transition-state theory on RPBE with r2SCAN+rVV10's prefactor gives a single Al adatom at a densely packed step edge of Ag(100) (remark: the same calculation in r2SCAN+rVV10 missed its lab check on barriers; the prefactor is assumed, and may be tenfold off) a kex,down per path (T = 25 °C) of 2.6e+10 s⁻¹, a kex,down per path (T = 100 °C) of 7.9e+10 s⁻¹ and a kex,down per path (T = 250 °C) of 2.8e+11 s⁻¹.

transition-state theory on RPBE with r2SCAN+rVV10's prefactor predicts that one Ag adatom at the A step of Zn(0001), the step with a square microfacet (remark: the same calculation in r2SCAN+rVV10 missed its lab check on barriers; the prefactor is assumed, and may be tenfold off; only a scale, as the barrier is under 3 kT) has a kex,down per path (T = 25 °C) of 6.1e+11 s⁻¹, a kex,down per path (T = 100 °C) of 7.1e+11 s⁻¹, a kex,down per path (T = 250 °C) of 8.5e+11 s⁻¹ and a kex,down per path (T = 400 °C) of 9.4e+11 s⁻¹.

transition-state theory on RPBE with r2SCAN+rVV10's prefactor gives a single Ni adatom at a densely packed step edge of Ir(100) (remark: the same calculation in r2SCAN+rVV10 missed its lab check on barriers; functionals disagree on its spin; the prefactor is assumed, and may be tenfold off) a kex,down per path (T = 25 °C) of 1.8e-14 s⁻¹, a kex,down per path (T = 100 °C) of 3.5e-09 s⁻¹, a kex,down per path (T = 250 °C) of 0.0037 s⁻¹ and a kex,down per path (T = 400 °C) of 8.2 s⁻¹.

transition-state theory on PBEsol with r2SCAN+rVV10's prefactor predicts that one Mo adatom at the A step of Al(111), the step with a square microfacet (remark: the same calculation in r2SCAN+rVV10 missed its lab check on barriers; a lower site may have been missed; the adatom is metastable, as it's lower once it enters or rearranges the surface; the prefactor is assumed, and may be tenfold off) has a kex,down per path (T = 25 °C) of 2.1e+07 s⁻¹, a kex,down per path (T = 100 °C) of 2.4e+08 s⁻¹, a kex,down per path (T = 250 °C) of 3.8e+09 s⁻¹ and a kex,down per path (T = 400 °C) of 1.8e+10 s⁻¹.

transition-state theory on PBEsol predicts that a single Bi adatom at an A step (with a square microfacet) of Ti(0001) (remark: the same calculation in r2SCAN+rVV10 missed its lab check on barriers; the prefactor is assumed, and may be tenfold off; only a scale, as the barrier is under 3 kT) has a kex,down per path (T = 100 °C) of 7e+10 s⁻¹, a kex,down per path (T = 250 °C) of 1.4e+11 s⁻¹ and a kex,down per path (T = 400 °C) of 2.1e+11 s⁻¹.

transition-state theory on PBEsol gives an isolated Zr atom adsorbed at the B-type ledge of Ru(0001) (triangular microfacet geometry) (remark: the same calculation in r2SCAN+rVV10 missed its lab check on barriers; the prefactor is assumed, and may be tenfold off) a kex,down per path (T = 25 °C) of 0.61 s⁻¹, a kex,down per path (T = 100 °C) of 220 s⁻¹, a kex,down per path (T = 250 °C) of 170000 s⁻¹ and a kex,down per path (T = 400 °C) of 7e+06 s⁻¹.

transition-state theory on PBEsol with r2SCAN+rVV10's prefactor predicts that a single Al adatom at a B step (with a triangular microfacet) of Au(111) (remark: the same calculation in r2SCAN+rVV10 missed its lab check on barriers; the adatom is metastable, as it's lower once it enters or rearranges the surface; the prefactor is assumed, and may be tenfold off; only a scale, as the barrier is under 3 kT) has a kex,down per path (T = 25 °C) of 1.2e+12 s⁻¹, a kex,down per path (T = 100 °C) of 1.5e+12 s⁻¹, a kex,down per path (T = 250 °C) of 1.9e+12 s⁻¹ and a kex,down per path (T = 400 °C) of 2.2e+12 s⁻¹.

transition-state theory on PBEsol with r2SCAN+rVV10's prefactor predicts that a single In adatom at a densely packed step edge of Pt(100) (remark: the same calculation in r2SCAN+rVV10 missed its lab check on barriers; the prefactor is assumed, and may be tenfold off) has a kex,down per path (T = 25 °C) of 1.1e-05 s⁻¹, a kex,down per path (T = 100 °C) of 0.038 s⁻¹, a kex,down per path (T = 250 °C) of 400 s⁻¹ and a kex,down per path (T = 400 °C) of 67000 s⁻¹.